Computed values

amorphous InGaZnO4 with a low mass density of 5.53 g cm⁻³, O atom (bonded to 4 In; 3.92 Å from the defect) at an O vacancy (charge 0; the missing O was bonded to 2 In and 1 Ga; nearest metals Ga at 1.2 Å, In at 1.8 Å, In at 2.6 Å, Ga at 3.3 Å and Zn at 3.6 Å)
functional: r²SCAN
remark: such values missed their lab check; a learned potential made the glass
C_Q (e²qQ/h) of ¹⁷O: -1.89 MHz
quadrupolar asymmetry parameter η_Q: 0.49